| Crystal | Space group | Theory | Remark | Highest phonon wavenumber at q = 0 (without LO–TO splitting) [cm^-1] |
|---|---|---|---|---|
| tetragonal SrRuSn3 | I4mm | PBEsol | without LO-TO splitting | 237 |
| monoclinic BaPd8P2 | C2/m | PBEsol | without LO-TO splitting | 370 |